Calculations on Cu2OCl2 in Fddd with r²SCAN yield a density of states within about 0.2 eV of the Fermi level of 0.778 states/eV per atom.
Calculations on Au7Ag2 in P-31m, No. 162 with BEEF-vdW yield a density of states within about 0.2 eV of the Fermi level of 0.264 states/eV per atom.
With r²SCAN, we obtain for BaPdSiGe2 in I4mm, No. 107 a density of states within about 0.2 eV of the Fermi level of 0.378 states/eV per atom.
Calculations on RuNiAg5Al in Pmm2, No. 25 with LDA yield a density of states within about 0.2 eV of the Fermi level of 0.821 states/eV per atom, a spin polarisation near the Fermi level of -14.23 % and a largest spin moment on one atom of 0.301 μB.
With r2SCAN-L, we obtain for TiCr2 in Fd-3m a density of states within about 0.2 eV of the Fermi level of 0.549 states/eV per atom.
Calculations on CoNiV2Sb4 in P-3m1 (-0.75% biaxial strain in the (0001) plane) with r²SCAN yield a density of states within about 0.2 eV of the Fermi level of 0.714 states/eV per atom, an energy relative to the unstrained cell of 0.930 meV/atom and a mean in-plane stress, positive in tension of -1.104 GPa.
Calculations on ReFe2Al in F-43m with PBEsol yield a density of states within about 0.2 eV of the Fermi level of 0.914 states/eV per atom, a mean Fermi velocity of 2.131 10⁵ m/s, a spin polarisation near the Fermi level of -9.13 %, a shear modulus (Hill average) of 82.70 GPa, a Young's modulus (Hill average) of 221.2 GPa and an elastic constant C11 of 274.6 GPa.
Calculations on Cu2In3Si2 in C2/m, No. 12 with optB88-vdW (remark: doubtful) yield a density of states within about 0.2 eV of the Fermi level of 0.341 states/eV per atom.
Calculations on LaPt2Ga2 in P4/nmm, No. 129 with SCAN yield a density of states within about 0.2 eV of the Fermi level of 0.681 states/eV per atom.
Calculations on AlCoSe3 in Cmc2_1, No. 36 (lattice fixed to that of FeCoSe3) with mBEEF yield a density of states within about 0.2 eV of the Fermi level of 0.151 states/eV per atom.
Calculations on TaSiGe in P3_112, No. 151 with SCAN (remark: doubtful: the average over energy may be far from the value at the Fermi level itself, and can even change the other way) yield a density of states within about 0.2 eV of the Fermi level of 0.338 states/eV per atom.
With LDA, we obtain for TiNbPd4 in C2/m, No. 12 a density of states within about 0.2 eV of the Fermi level of 0.746 states/eV per atom.
With SCAN, we obtain for TaSi4C5 in P3m1 a density of states within about 0.2 eV of the Fermi level of 0.261 states/eV per atom.
With r²SCAN, we obtain for Rh2CoAl3 in P4/mmm, No. 123 a density of states within about 0.2 eV of the Fermi level of 0.238 states/eV per atom, a spin polarisation near the Fermi level of 43.45 % and a largest spin moment on one atom of 0.667 μB.
Calculations on Mn4RhPt in F-43m with r²SCAN (remark: not the ground state) yield a density of states within about 0.2 eV of the Fermi level of 1.062 states/eV per atom, a spin polarisation near the Fermi level of 38.05 % and a largest spin moment on one atom of 1.602 μB.
Calculations on FeCoPt2 in P4/mmm, No. 123 (lattice fixed to that of MoCoPt2) with AM05+SOC yield a density of states within about 0.2 eV of the Fermi level of 0.822 states/eV per atom, a largest spin moment on one atom of 3.012 μB and a largest orbital moment on one atom, in size of 0.090 μB.
With LAK, we obtain for La6SiPb2 in Amm2, No. 38 a density of states within about 0.2 eV of the Fermi level of 0.783 states/eV per atom.
Calculations on V7InN2 in P4/mmm, No. 123 with SOGGA (remark: doubtful) yield a density of states within about 0.2 eV of the Fermi level of 1.127 states/eV per atom.
Calculations on EuZnSbF in P4/nmm with PBEsol yield a density of states within about 0.2 eV of the Fermi level of 2.166 states/eV per atom, a spin polarisation near the Fermi level of 98.73 % and a largest spin moment on one atom of 6.614 μB.
With r²SCAN, we obtain for Ti3NbC2N2 in R3m, No. 160 (-4.5% uniaxial deformation along [11-20]) a density of states within about 0.2 eV of the Fermi level of 0.353 states/eV per atom, an energy relative to the unstrained cell of 31.83 meV/atom and a uniaxial stress, positive in tension of -22.61 GPa.
With rMS-RPBEl, we obtain for Pt5NiPdSi2 in I-4m2, No. 119 (ε_biax = +1% in the (001) plane) a density of states within about 0.2 eV of the Fermi level of 0.682 states/eV per atom.
Calculations on Ti4CuAl in P4/mmm, No. 123 (ε_biax = -0.75% in the (110) plane) with LDA (VWN) yield a density of states within about 0.2 eV of the Fermi level of 0.905 states/eV per atom.
Calculations on KCu4S3 in P4/mmm, No. 123 (ε_biax = -2% in the (001) plane) with optB88-vdW yield a density of states within about 0.2 eV of the Fermi level of 0.442 states/eV per atom.
With PBEsol, we obtain for Pt5Zn3 in R-3m, No. 166 (lattice fixed to that of Pt5Au3) (remark: doubtful) a density of states within about 0.2 eV of the Fermi level of 0.452 states/eV per atom.